Simulation summary

We ran r2SCAN on Si on Al's site next to a vacancy of N in wurtzite AlN in P63mc (charge -1, Cs symmetry) and found that its mean distance from Si to 3 N neighbours (for the defect's Si) is 1.851 Å and its net spin moment is 1 μB.